Calculated properties

zinc-blende GaAs (space group F-43m), K on Ga's site, charge -2, K relaxed off the site, no free-carrier scattering, 1e20 defects/cm³ by r2SCAN + T-matrix and Boltzmann transport (remark: this method missed its lab check on dopants that give free carriers; the defect's scattering is probably a little low; rough, as an atom is too loosely held to be harmonic) -> phonon thermal conductivity at 300 K with defect-induced force-constant changes but no mass difference 15.3 W/mK
amorphous HfO2 with 6.7 F per nm² put in place of OH, relative to a starting surface with 6.7 OH per nm², removal of one surface atom as HfF4(g), surface area of 1.20 nm² per cell by HSE06//r2SCAN+rVV10 (remark: not checked against measurements; a rebuilt layer, which a real surface needn't reach; an upper bound; one patch of a glass that a learned potential made) -> lowest removal energy found among the sites, with any ligands supplied by the surface 5.35 eV